- freestanding (011)-oriented ZrO₂ thin film 8 cation layers thick, cut from the ferroelectric orthorhombic Pca2_1 phase, c as the polar axis, biaxial strain of +3%, OH⁻/H⁺ adsorbed on the positive/negative polar surfaces, 1 each per 40 Å²: one-shot HSE06 on r2SCAN+rVV10 orbitals and geometries (remark: not checked against measurements; sensitive to the arrangement of H; the k-mesh can miss a band edge) ionisation energy (polarization's positive face) 7.75 eV, ionisation energy (polarization's negative face) 6.06 eV, electron affinity (polarization's positive face) 3.08 eV, electron affinity (polarization's negative face) 1.40 eV, theoretical band gap (counting any surface states) 4.66 eV